[DFT-LDA] BiCsSTe in R3m: formation energy = -0.7 eV per atom